* Mn2Co4SiGe (space group P4/mmm): MACE-MPA-0 (machine-learned potential) shear modulus (Hill average) 94.87 GPa, Young's modulus (Hill average) 244.8 GPa, elastic constant C11 354.3 GPa, elastic constant C12 63.27 GPa, elastic constant C13 163.6 GPa, elastic constant C33 259.3 GPa
* HfTiRhAg3 (space group P4mm): DFT-PBEsol density of states within about 0.2 eV of the Fermi level 0.584 states/eV per atom, spin polarisation near the Fermi level 23.09 %, largest spin moment on one atom 0.304 μB
* ordered Mg0.25Cd0.25Hg0.5Te (space group P4mm): BEEF-vdW volume 29.8 Å³/atom
* La3Pd2Ge4 (space group C2/m), +1% uniaxial strain along [010], other dimensions held: DFT-r2SCAN calculated band gap 0.00 eV